Simulation summary

r²SCAN gives Li2AgSb [F-43m] an electronic permittivity of 15.43, a lowest optical vibration at Γ of 107 cm⁻¹, a highest vibration at Γ, with the longitudinal shift of 305 cm⁻¹ and a mean frequency of the polar vibrations of 149 cm⁻¹. r²SCAN predicts that orthorhombic NaBaNiGe [Cmcm] has a calculated band gap of 0.0 eV. r²SCAN+rVV10, from the Fermi surface predicts that rhombohedral Sr2Ni5Ge3 [R-3m] has a mean plasma frequency of 4.85 eV. rev-vdW-DF2 predicts that rhombohedral thallium antimony ditelluride [R-3m] has an energy of formation of -0.2 eV per atom.